[r²SCAN] amorphous InGaZnO4 cooled from the melt at 270 K/ps, Zn atom (bonded to 4 O at 1.90 to 2.04 Å), quenched structure 5, no defects (remark: such values missed their lab check; a learned potential made the glass): electric quadrupole interaction constant C_Q(⁶⁷Zn) = 17.5 MHz, asymmetry η_Q of the quadrupole coupling tensor = 0.38